Calculated properties

When the band of the O-H stretch of OH bonded to Zr (one mode per cell) at the reacting site after the step Zr-O-H* + HfCl4 → Zr-O-HfCl3* + HCl (earlier: ZrCl4 binds at O-H and loses Cl as HCl, then H2O replaces the grafted group's Cl with OH, releasing HCl (three times)) on low-cristobalite SiO₂(101) (single-silanol coverage: 4.9 nm⁻²) (cell covering 1.6 square nanometres) is calculated with rev-vdW-DF2 (remark: not checked against measurements; the product may have lower forms), the surface-normal component of the infrared intensity per cell is 32 km/mol.
When the Sn–Sr complex (SnHf–SrHf) in monoclinic hafnia [P2₁/c] (charge-state-specific ground-state geometry) is calculated with HSE06 hybrid DFT (remark: not checked against measurements), the lowest principal elastic dipole moment at charge -2 and E_F = E_v (positive sign: defect expands the lattice) is 13.7 eV, the middle principal elastic dipole moment at charge -2, Fermi level at VBM (sign convention: positive expands the crystal) is 16.4 eV and the maximum eigenvalue of the elastic dipole tensor P_ij for q = -2 and E_F = E_VBM (positive = expansive) is 31.8 eV.